Simulation summary

Compound & Space group & System & Theory & Remark & ΔH_f [eV atom⁻¹] \\
\hline
Mg5ZnCdSe7 & #44 & - & r2SCAN & - & -1.2 \\
NiAgAl2 & #12 & - & vdW-DF & doubtful: it includes the strain energy of another functional's geometry & -0.2 \\
Ga3AsPN & P21 & - & PW91 & doubtful: it includes the strain energy of another functional's geometry & -0.3 \\
ordered Sn0.5Ge0.5S0.5Te0.5 & #160 & - & PBEsol & - & -0.3 \\
GeHfSn2Si2N8 & #6 & - & PBE & - & -0.5 \\
Ga2PAs & Cm & - & PBE & - & -0.4 \\
ordered Ga0.5Al0.5Sb & #160 & - & revPBE+D3(BJ) & doubtful: it includes the strain energy of another functional's geometry & -0.1 \\
ordered TaMoSe2.5S1.5 & - & freestanding sheet & PBE & doubtful: it includes the strain energy of another functional's geometry & -0.8 \\